crystal; symmetry; method; result
Rb2Te5; C2/m; r²SCAN+rVV10; "energy above hull 0.0 meV/atom; cohesive energy 2.67 eV/atom; density 4.94 g/cm³; formation energy with spin-orbit coupling -0.639 eV/atom"
Sr2YAg5S6; C2/m; hybrid DFT (HSE06); "computed least direct gap 2.30 eV; computed band gap with spin-orbit coupling 2.28 eV"
Ba4Se3Br; I4/mmm; r²SCAN+rVV10; "mean Bader basin volume (Ba) 29.1 Å³; mean Bader basin volume (Se) 43.2 Å³; mean Bader basin volume (Br) 38.5 Å³"
TiFeAl2; F-43m; DFT (r2SCAN); "interband ε2 (3 eV) 19; interband ε2 (5 eV) 11"
PtGe4; P4/nbm; DFT (r2SCAN); states at the Fermi level 0.37 per eV per atom
La2ZnSnSe5; Cmc21; r²SCAN+rVV10; "band centre from the valence band top (filled shells, Sn 5s) -5.49 eV; electrons per atom (filled shells, Sn 5p) 1.7; electrons per atom (filled shells, Se 4p) 4.7; band centre from the valence band top (filled shells, Se 4p) -2.98 eV"
K4PaPu3S8; R-3m; r²SCAN+rVV10; "magnetisation 0.46 T; spin polarisation at Fermi level 100 %"
TlLa2NiO6; P21/c; r²SCAN+U; mean spins with what they induce (Ni) 1 μB
K3VF6; C2/m; r²SCAN+U; "electrons per atom (filled shells, K 3p) 6.0; band centre from the valence band top (filled shells, K 3p) -12.98 eV; electrons per atom (filled shells, V 3d) 2.9; band centre from the valence band top (filled shells, V 3d) -2.38 eV; electrons per atom (filled shells, F 2p) 5.7; band centre from the valence band top (filled shells, F 2p) -4.56 eV"
V5Sn; Cmmm; DFT (r2SCAN); "mean Bader charge (V) 0.20 e; mean Bader charge (Sn) -0.99 e"
HfTi4Te8; C2; r²SCAN+rVV10; "magnetisation 0.11 T; spin polarisation at Fermi level 45 %"
Ti4CSb; C2/c; DFT (r2SCAN); resistivity times mean free path along worst axis 31.4 ×10⁻¹⁶ Ω m²
ZrTi4In; Cmmm; DFT (r2SCAN); "elastic constant (C44) 61.0 GPa; elastic constant (C55) 91.8 GPa; elastic constant (C66) 68.2 GPa"
Co2Pt; C2/m; DFT (r2SCAN); "mean Bader basin volume (Co) 10.4 Å³; mean Bader basin volume (Pt) 17.1 Å³"
SrPd3Hf4O12; Im-3; hybrid DFT (HSE06); computed band gap 2.98 eV
KAgBeF5; C2/c; DFT (r2SCAN); distance to the next valence band of its spin 0.12 eV
L12 Ni3Cu; -; r²SCAN with spin–orbit coupling; "orbital moments (spins along a, Ni) 0.044 μB; orbital moments (spins along a, Cu) 0.002 μB"
AgNb2Te4; Pm; r²SCAN+rVV10; volume 25.9 Å³ per atom
Y2Au3Ga; Pmm2; DFT (r2SCAN); "elastic constant (C11) 109 GPa; elastic constant (C12) 59.0 GPa; elastic constant (C13) 58.4 GPa; elastic constant (C22) 186 GPa; elastic constant (C23) 117 GPa; elastic constant (C33) 187 GPa"
YPd8P2; C2/m; DFT (r2SCAN); resistivity times mean free path along worst axis 22.2 ×10⁻¹⁶ Ω m²
Sc4MnRu5; P4/mmm; DFT (r2SCAN); formation energy -0.45 eV per atom
LaNiPtGa2; P4/nmm; DFT (r2SCAN); "mean Bader charge (La) 1.55 e; mean Bader charge (Ni) -0.76 e; mean Bader charge (Pt) -0.92 e; mean Bader charge (Ga) 0.06 e"
ZnFeSnO4; P4122; hybrid DFT (HSE06); sizes of the largest moments within atomic spheres (Fe) 3.46 μB
Y2ZnGa3; Fmmm; DFT (r2SCAN); "interband ε2 (0.5 eV) 43; interband ε2 (0.75 eV) 18; interband ε2 (1 eV) 14; interband ε2 (1.25 eV) 13; interband ε2 (1.5 eV) 19; interband ε2 (2 eV) 13"
Gd(SeO4)Cl; C2/m; r²SCAN shifted to the HSE06 gap; "onset of direct absorption at 1 per μm 4.98 eV; computed onset above band gap 0.36 eV; onset of direct absorption at 10 per μm 5.97 eV; direct absorption at 589 nm 0.00 per μm; efficiency of an ideal solar cell 0.5 μm thick by direct absorption 0.0 %"
KTlIn2Te4; I422; r²SCAN+rVV10; "band centre from the valence band top (filled shells, In 5s) -5.38 eV; electrons per atom (filled shells, In 5p) 1.7; electrons per atom (filled shells, Te 5s) 1.7; band centre from the valence band top (filled shells, Te 5s) -10.23 eV; electrons per atom (filled shells, Te 5p) 4.5; band centre from the valence band top (filled shells, Te 5p) -1.60 eV"
Li6NiBr8; Fm-3m; r²SCAN+U shifted to the HSE06 gap; "onset of direct absorption at 10 per μm 4.21 eV; direct absorption at 589 nm 0.00 per μm; efficiency of an ideal solar cell 0.5 μm thick by direct absorption 0.1 %"
C20H17GeN; P-1; r²SCAN+rVV10; "energy above hull 196 meV/atom; cohesive energy 5.16 eV/atom; density 1.48 g/cm³"
Zr2MoGa; P4/mmm; DFT (r2SCAN); states at the Fermi level 0.58 per eV per atom
CsLaCdO3; P21/m; DFT (r2SCAN); "energy above hull 76 meV/atom; cohesive energy 4.58 eV/atom; density 5.44 g/cm³"
Na3In3SnS8; R-3m; DFT (r2SCAN); "nearest neighbours (Sn–S) 2.58 Å; nearest neighbours (In–S) 2.63 Å; nearest neighbours (Na–S) 2.89 Å"
Sc4GaS3; I4/mmm; DFT (r2SCAN); resistivity times mean free path along worst axis 28.3 ×10⁻¹⁶ Ω m²